DFT results

Within HSE06, Sn1 Zn2 (Fm-3m, No. 225) is found to have a bulk elastic modulus of 53 GPa.

Ga1 Nb2 Sb2 Sn1 (P-4m2, No. 115) was studied in HSE06, where its bulk elastic modulus equals 130 GPa.